DFT results

adsorbed H2O on Rh(111) (cyclopentadienyl precoverage 1.9 nm⁻²), 1.57 nm² cell; rev-vdW-DF2 (remark: this method missed its lab check on clean surfaces; the clean surface's cell may differ in width; it binds differently on the clean surface); E_ads − E_ads(clean surface), positive if weaker: 0.09 eV
AlN(10-10) fully covered with Al–NH2 and N–H groups (one adsorbate per top-layer Al or N), band of the rock of CH3 bonded to N (mixed with the rock of CH3 bonded to C; the higher in wavenumber of 2 such; 3 modes per cell) at the reacting site after the step N-H* + Hf(NEtMe)4 → N-Hf(NEtMe)3* + HNEtMe, 0.9 nm² cell; DFT-PBEsol (remark: not checked against measurements; the product may have lower forms); surface-normal component of the infrared intensity per cell: 12 km/mol
bare Pd(111), C atom (in C5MoO5; bonded to O and Mo) of reacted Mo(CO)6 (split into C5MoO5 (on Pd) and CO (on Pd)), coverage 0.95 per nm²; r2SCAN on r2SCAN+rVV10 geometries (remark: other products may be lower; a charge-transfer final state, so the main line may lie higher); Bader charge of C with the core hole (hole charge included): 0.31 e; Bader electron gain ΔN of the adsorbate in response to core ionization (overestimates the transferred charge): 0.94
amorphous indium gallium oxide with an atomic In:Ga ratio of 3:1, O atom (bonded to 2 In and 2 Ga; 3.43 Å from the defect) at an O vacancy with one H 3.2 Å away (charge -1; as H on metal; the missing O was bonded to 4 In; the metals nearest to the vacant site are In at 1.8 Å, In at 1.8 Å, In at 2.4 Å, In at 3.8 Å and In at 3.8 Å); HSE06 on r2SCAN geometries (remark: such values missed their lab check; a learned potential made the glass; metals trap two of the electrons, and in HSE06 such forms are almost never as stable as charge +1); ¹⁷O quadrupole coupling constant (C_Q): -2.63 MHz